Calculated properties

(101) surface of α-cristobalite SiO₂ with 4.9 Q³ silanols/nm², band of the Si-O stretch of OH bonded to Ru and Si (one mode per cell) at the reacting site after the step O-H* + Ru(EtCp)(dmpd) → O-Ru(EtCp)* + Hdmpd (dmpd = 2,4-dimethylpentadienyl), 1.6 nm² surface cell by r2SCAN+rVV10 (remark: such values missed their lab check in r2SCAN+rVV10; the product may have lower forms) -> harmonic wavenumber 855 cm-1, harmonic wavenumber with D in place of H 854 cm-1